Computed values

c-boron arsenide, (V_B–Si_As) defect complex, charge -2, atom: As with 3 B at 2.06 to 2.10 Å, 2.0 Å from the defect
functional: PBEsol ΔSCF on r2SCAN geometries
remark: such values missed their lab check; one k-point can split like atoms by about 0.3 eV
EB(As 3d) − EB(As 3d, perfect crystal): -1.93 eV

Al₂O₃ on the As-terminated GaAs(001) surface, As atom (bonded to 2 Ga at 2.39 to 2.48 Å and 1 Al at 2.56 Å; 4.8 Å from the defect's centre; 0.7 Å into the GaAs from the interface) at an As dangling bond (backed by two Ga and one Al) (charge -1; 0.7 Å into the GaAs from the interface) in a stack
functional: r2SCAN ΔSCF on HSE06 geometries
remark: atoms' shifts narrowly missed their lab check; one small model of the interface
As 3d core-level shift (CLS) referenced to the same atom in the defect-free cell: -0.19 eV

rutile germania (#136), (As_Ge–As_Ge) defect complex, charge 0, atom: As with 6 O at 1.94 to 2.14 Å, part of the defect
functional: PBEsol ΔSCF on r2SCAN geometries
remark: such values missed their lab check
As 3d BE shift referenced to the arsenic-on-germanium defect with charge +1: -2.26 eV

Al₂O₃ on the As-terminated In₀.₅Ga₀.₅As(001) surface, As atom (bonded to 1 As at 2.47 Å, 1 Ga at 2.51 Å and 2 In at 2.65 to 2.68 Å; bonded to the added As; 6.8 Å into the In0.5Ga0.5As from the interface) at As on Ga's site with added H (charge +1; 8.8 Å into the In0.5Ga0.5As from the interface) in a stack
functional: r2SCAN ΔSCF on HSE06 geometries
remark: atoms' shifts narrowly missed their lab check; one small model of the interface; the alloy is an ordered stand-in
As 3d core-level shift relative to the mean binding energy inside defect-free In₀.₅Ga₀.₅As: 0.63 eV